Simulation summary

According to DFT-PBEsol, an Al substitutional on Cd (Al_Cd) (site 3 of 3) in Cd₃AsI₃ in Pm, No. 6 (1 in 12) has an energy of substitution of 0.64 eV.
According to DFT (LDA), Se substituting for S (site 1 of 6) in Sb2S3 in P-1 (1 in 24) (remark: doubtful: it includes the strain energy of another functional's geometry) has an energy of substitution of 0.34 eV.
At the TM level, a Pd substitutional on Ge (Pd_Ge) in perovskite ZnGeO₃ in Pnma, No. 62 (1 in 8) (remark: doubtful: it includes the strain energy of another functional's geometry) shows an energy of substitution of 4.17 eV.
At the hybrid DFT (HSE06) level, a Sn substitutional on Si (Sn_Si) in Ti₂CSi MAX phase (1 in 8) (remark: doubtful: it includes the strain energy of another functional's geometry) shows an energy of substitution of 0.66 eV.
According to PET-OMat-S (machine-learned potential), a Sb substitutional on Se (Sb_Se) in BaYAgS₂Se in Cmcm, No. 63 (1 in 6) has an energy of substitution of 2.67 eV.
At the DFT (r2SCAN) level, a K substitutional on Ca (K_Ca) in CaGe₂O₅ in Pbam, No. 55 (1 in 4) shows an energy of substitution of 6.36 eV.
At the r2SCAN+D4 level, a Cd substitutional on Ga (Cd_Ga) in ordered In₀.₅Ga₀.₅S in I4/mcm, No. 140 (1 in 8) shows an energy of substitution of 1.10 eV.
At the DFT-PBEsol level, Zr substituting for Hf in HfPd3 in Pm-3m (1 in 8) shows an energy of substitution of 0.20 eV.
According to rMS-RPBEl, Cd substituting for Mg in Ca2MgPt4Al3 in P-4m2 (1 in 4) (remark: doubtful: it includes the strain energy of another functional's geometry) has an energy of substitution of 0.70 eV.
According to DFT-PBEsol, a Te substitutional on Sb (Te_Sb) (site 4 of 4) in HgGa₄Sb₄Se in Cm, No. 8 (1 in 12) (remark: doubtful) has an energy of substitution of 0.18 eV.
According to DFT-PBEsol, a Sn substitutional on Al (Sn_Al) (site 1 of 4) in GaAl₂AsSb₂ in P3m1, No. 156 (1 in 16) has an energy of substitution of 0.88 eV.
According to r2SCAN+D3(BJ), a Nb substitutional on Ta (Nb_Ta) in Ta₂WVS₈ in P-6m2, No. 187 (1 in 6) has an energy of substitution of -0.01 eV.